First-principles data

Task: estimate the PBE result for the (100) surface plane of zirconium copper silicide ZrCuSi2 (P4/nmm, no. 129) (3.7 Å film) (remark: doubtful).
Answer: DOS near E_F (about ±0.2 eV) 0.668 states/eV per atom

Q: What does PBE give for the (100) surface plane of As2Ga5P3 (I-4m2, no. 119) (7.9 Å film)?
A: The valence band maximum below the vacuum level is 5.14 eV.

Task: estimate the PBE result for the (010) surface plane of Hf-Nb compound Hf2Nb3 (Fmmm, no. 69) (7.4 Å film).
Answer: work function 4.44 eV

Q: What does LDA give for the cadmium indium gallium oxide CdInGaO4 (Imma, no. 74)?
A: The calculated bandgap is 0.93 eV.

Task: estimate the optB88-vdW result for the point defect S_N in sinoite (N2OSi2) (1 in 12).
Answer: net spin magnetisation per cell 1 Bohr magnetons and highest spin moment of any atom 0.467 Bohr magnetons

Q: What does PBE give for the calcium magnesium lead germanide Ca4MgPb3Ge4 (P-43m, no. 215) (remark: doubtful: the cell and its end members may not have kept one structure)?
A: The mixing enthalpy with respect to F-43m CaMgGe and F-43m CaPbGe is 21.97 meV atom⁻¹.

Task: estimate the PBE result for the point defect Cl_Se in Pb4S3Se (I4/mmm, no. 139) (1 in 4).
Answer: a 6.076 Å, lattice parameter c 12.10 Å, average of the 6 shortest interatomic distances from the doping site 3.125 Å and ΔV_atom/V_atom 0.059 %

Task: estimate the vdW-DF2 result for Cl substituting for O in normal spinel Mg2TiO4 (Fd-3m) (3.12% Cl).
Answer: net spin magnetisation per cell 1 Bohr magnetons and highest spin moment of any atom 0.565 Bohr magnetons